formula & space group & system & method & result & measured \\
\hline
Sn₂Si₃GeN₈ & Pm & neutral N vacancy (site 3 of 8), 28-site supercell, all Δμ = 0 relative to the elemental phases & r2SCAN & formation energy 3.8 eV & - \\
Cu & Fm-3m & (001) surface, 3.6 Å film & PBEsol & WF 4.9 eV & work function 4.59 eV (fcc, single crystal, (001) face) \\